Calculated properties

Within MVS, Cu2 O3 Sr1 (No. 65) (+3.6% shear strain between [001] and [010]) is found to have a density of states within about 0.2 eV of the Fermi energy of 0.301 states/eV per atom.
V5Ta3 (P4/mmm) was studied in r²SCAN, where its density of states within about 0.2 eV of the Fermi energy equals 1.544 states/eV per atom.
Se6 Ta1 Ti1 Zr1 (No. 156) (+1.5% biaxial strain in the (0001) plane) was studied in SCAN, where its density of states within about 0.2 eV of the Fermi energy equals 0.384 states/eV per atom.
Bi1 N1 Zr2 (No. 194) (on the lattice of Zr2InN) was studied in AM05, where its density of states within about 0.2 eV of the Fermi energy equals 0.518 states/eV per atom.